DFT results

OH-terminated amorphous SiO2 (4.1 OH nm⁻²), band of the scissor of CH2 bonded to C and N (mixed with the antisymmetric deformation of CH3 bonded to N; the higher in wavenumber of 2 such; 2 modes per cell) at the reacting site after the step O-H* + Hf(NEtMe)4 → O-Hf(NEtMe)3* + HNEtMe, 1.5 nm² supercell by rev-vdW-DF2 (remark: not checked against measurements; one small patch, and a learned potential made the glass; the product may have lower forms) -> infrared intensity (per cell, field normal to the surface) 0.3 km/mol
Si-I, Se–vacancy pair (SeSi–VSi), charge 0, spin 1, about C3v symmetry, nucleus: Se with 3 Si at 2.43 Å, part of the defect, 3.71 Å from the atom with the most spin by PBEsol on HSE06 geometries (remark: the ground state is unsure) -> net spin on the atom (in its Voronoi cell) 0.018 electrons
N dangling bond (backed by three Ga) near the interface of SiO2 on the polar faces of GaN, 1.0 Å into the GaN from interface 2, the N face, (000-1), of GaN against SiO2, total charge 0, reaction: N• + H2 → N-H + H by RPBE (remark: one path at one site in one model; the products have a lower arrangement; not checked against measurements) -> reverse barrier 0.74 eV
Ta(HBr)(NH2) adsorbed on the N-terminated (10-11) surface of ε-TaN by rev-vdW-DF2 (remark: this method missed its lab check) -> formation energy (against Ta(s), HBr(g), NH3(g) and H2(g)) -1.27 eV
gaseous GaBr2(CO), name: dibromo(carbonyl)gallium by ωB97M-V//ωB97X-D3(BJ) (remark: not checked against measurements) -> adiabatic ionization energy 7.32 eV
cyclo[CH(CH3)CH2CH2CH2CH2]* + * → cyclo[C(CH3)CH2CH2CH2CH2]* + H* on Al3Sc(111) (Al/Sc-terminated) by RPBE//rev-vdW-DF2 (remark: the reactant is unbound in this method, so this means little) -> activation barrier from the adsorbed reactant 1.59 eV
a-In-Ga-O (cation ratio In:Ga = 1:1), Ga atom (bonded to 4 O; 3.04 Å from the defect) at an O vacancy (charge 0; the missing O was bonded to 2 In and 1 Ga; nearest metals In at 1.8 Å, In at 2.3 Å, Ga at 3.0 Å, Ga at 3.1 Å and Ga at 3.3 Å) by r2SCAN (remark: not checked against measurements; a learned potential made the glass; with the core hole its sign may differ) -> initial-state Ga 1s binding-energy shift (relative to its element's mean in the defect-free film) 0.06 eV, initial-state Ga 1s binding-energy shift (relative to the same atom without the defect) -0.05 eV
ZrO2(-111) (monoclinic, hydroxylated, bridging OH at 4.5 nm⁻²), C atom (in C6H17N2OZr; bonded to 3 H and N; one of 2 alike) of the adsorbed product of the step O-Zr(NEtMe)3* + H2O → O-Zr(NEtMe)2(OH)* + HNEtMe (earlier: Zr(NEtMe)4 binds at O-H and loses NEtMe as HNEtMe), adsorbed at a surface density of 0.75 × 10¹⁴ per cm² by r2SCAN+rVV10 (remark: the product may have lower forms) -> shortest bond length C-H 1.09 Å, longest bond length C-H 1.10 Å, bond length C-N 1.48 Å, height above the adsorbate-free surface's top heavy atom 1.6 Å
gas-phase reaction CoCp(chd) + H2 → CoH(chd) + CpH, chd: 1,3-cyclohexadiene by ωB97M(2)//PBE0-D3(BJ) (remark: not checked against measurements; far from the other functionals) -> reaction enthalpy at 298 K 395.6 kJ/mol
elementary step cyclo[C(CH2CH3)(SiCl)CHCHCHCH]_ads → cyclo[C(CH2CH3)(Si)CHCHCHCH]_ads + Cl_ads at the Si-terminated CoSi2(111) surface by harmonic transition-state theory on r2SCAN+rVV10//rev-vdW-DF2 (remark: the same calculation in rev-vdW-DF2 missed its lab check on barriers; the saddle has no imaginary mode on a rigid slab; a lower path, on which other bonds change too, may exist; the barrier may be too low, as DFT didn't follow the whole path) -> log10 of the forward rate constant in s⁻¹ (200 °C) 2.1, log10 of the forward rate constant in s⁻¹ (300 °C) 4.0, log10 of the forward rate constant in s⁻¹ (400 °C) 5.3, log10 of the backward rate constant in s⁻¹ (300 °C, per site at unit coverages) 1.5
MoSi2 (space group I4/mmm), P on Si's site by PBEsol (remark: not checked against measurements) -> formation energy relative to that of P's most stable site (extreme Mo-rich limit, where a native defect costs no energy) 0.00 eV, formation energy relative to that of P's most stable site (extreme Si-rich limit, where a native defect costs no energy) 0.00 eV, formation energy relative to that of P's most stable site (chemical potentials midway between their two extremes) 0.00 eV
amorphous In-Ga-Zn oxide (In:Ga:Zn = 3:1:2), In atom (neighbours O at 2.05, 2.13, 2.17 and 2.18 Å; H at 1.84 Å; nearest metal Zn at 3.05 Å; 1.84 Å from the defect) at an O vacancy holding one H (charge 0; as H on metal; the missing O was bonded to 3 In; nearest metals In at 2.0 Å, In at 2.2 Å, In at 2.4 Å, Zn at 3.4 Å and Zn at 3.5 Å) by LAK on r2SCAN geometries (remark: not checked against measurements; a learned potential made the glass; it may ionize in a larger cell; the isotropic part lacks core polarization; this form is never the stable one in HSE06) -> isotropic ¹¹⁵In hyperfine coupling 802 MHz, principal ¹¹⁵In hyperfine value (smallest in size) 772 MHz, principal ¹¹⁵In hyperfine value (middle in size) 772 MHz, principal ¹¹⁵In hyperfine value (largest in size) 863 MHz
gas-phase dissociative ionization e⁻ + InH2Ph → InH2 + Ph⁺ + 2 e⁻ by B2GP-PLYP-D3(BJ)//ωB97X-D3(BJ) (remark: not checked against measurements) -> thermochemical threshold energy at 0 K 11.45 eV
zinc-blende AlAs (space group F-43m), Si substituting for Al (SiAl), net charge +1 per defect, number density 1 x 10^20/cm^3, scattering by free charge carriers excluded by HSE06 (partly with r2SCAN force constants) + T-matrix and Boltzmann transport (remark: the same calculation in r2SCAN missed its lab check on dopants that give free carriers; the defect's scattering is probably a little low) -> reduction of the lattice thermal conductivity at 300 K 26 %, added thermal resistivity at 300 K 3.4 m K/kW
Al3Ti (space group I4/mmm), Cl trapped at a vacancy of Ti, 3 Ti and 9 Al neighbouring Cl, after migration of one Al from its own sublattice to that of Ti, energy to create the vacancy included, Cl supplied by HCl liberating H2, Ti removed to a pure Ti reservoir by PBEsol on rescaled r2SCAN geometries (remark: not checked against measurements) -> solution energy (without zero-point energy) 3.51 eV, solution energy (with zero-point energy from r2SCAN) 3.50 eV
silylation channel of the gas-phase ZnCl2 + SiH2Cl2 reaction leading to Zn(SiHCl2)Cl + HCl by CCSD(T)//ωB97X-D3(BJ) (remark: not checked against measurements; its basis overbinds saddles with such heavy atoms, so the barrier is probably too low) -> activation enthalpy at 298 K (from separated reactants, singlet path) 171.8 kJ/mol